Simulation summary

Within DFT (PBEsol), BaO8SrZr3 [No. 8] is found to have a formation energy from the elements of -3.34 eV per atom.
Au3La2O6Y [No. 12] was studied in DFT (PBEsol), where its formation energy from the elements equals -2.24 eV per atom.